DFT results

We ran r²SCAN on Sr3Rh4Al12 [P6_3/mmc] and found that its Im ε_inter at ħω = 3 eV is 19 and its Im ε_inter at ħω = 5 eV is 8.7.